CaFeRuSiP [Imm2] / revTPSS (remark: doubtful: it includes the strain energy of another functional's geometry) / mixing enthalpy with respect to I4mm CaFe2SiP and I4mm CaRu2SiP 29.58 meV per atom